Computed values

With rev-vdW-DF2, we obtain for Os2O2BrCl3 [C2] a volume of 19.1 Å³/atom. With HISS, we obtain for the (1 0 0) face of Ga4NPAs2 [No. 121] (film 10.6 angstroms in thickness) an ionization energy of 5.06 eV. Calculations on a neutral H interstitial in Mg2Ge [P31m] (27-atom cell, Ge-rich) with WC (remark: doubtful: it includes the strain energy of another functional's geometry) yield a defect formation energy of 0.29 eV. Calculations on Bi substituting for Hg (site 2 of 2) in MgHgZnS3 [P3m1] (1 in 8) with r2SCAN+rVV10 (remark: doubtful) yield a net spin moment of the cell of 0.462 μB and a largest spin moment on one atom of 0.031 μB. Calculations on Y4Pd3Cu [No. 25] with r²SCAN yield a lattice constant a of 3.759 Å, a lattice constant b of 4.523 Å and a lattice constant c of 10.43 Å. With r2SCAN+D3(BJ), we obtain for MnV2S6 [No. 12] a net moment of 0.49 μB/atom. With BLYP, we obtain for the (1 1 0) face of NbRuNiAl [No. 216] (film 4.3 angstroms in thickness) a density of states within about 0.2 eV of the Fermi level of 1.141 states/eV per atom. With r2SCAN+SOC, we obtain for Sc7Hf2 [No. 162] a density of states within about 0.4 eV of the Fermi level of 1.488 states/eV per atom. Calculations on IrAl3 [No. 136] with r²SCAN yield an energy of formation of -0.61 eV/atom. Calculations on the (0 1 0) face of ordered Cd0.25Hg0.25Zn0.5Te [No. 8] (film 4.4 angstroms in thickness) with HSE06 yield a mean distance to the nearest neighbour of 2.628 Å, a distance between the film's outermost nuclei of 3.156 Å and a shortest distance between two atoms of 2.581 Å. With SevenNet-l3i5 (machine-learned potential), we obtain for TaW5Mo6 [No. 71] a bulk modulus of 277 GPa. Calculations on the (110) surface of Co2Pd2Ni [I4mm] (3.7 Å film) with HSEsol yield a work function of 4.66 eV. Calculations on the (100) surface of YCoRuGe2 [I-4m2] (6.1 Å film) with HSE06 yield a calculated band gap of 0.00 eV. With rVV10, we obtain for Sb at the Ti position in ordered Hf0.5Ti0.5Se1.5Te0.5 [No. 11] (substitution level 1/4) a substitution energy of 2.62 eV. Calculations on MnAu6CdAg [No. 8] with PBEsol yield a density of states within about 0.4 eV of the Fermi level of 0.310 states/eV per atom, a spin polarisation near the Fermi level of -9.97 %, a largest spin moment on one atom of 4.049 μB and an energy of mixing from MnAu6Ag2 and MnAu6Cd2 in the C2/m structure of -9.478 meV/atom. Calculations on Zr at the Ti position in Ti2RuAu [No. 123] (substitution level 1/16) with rev-vdW-DF2 yield a density of states within about 0.4 eV of the Fermi level of 0.937 states/eV per atom.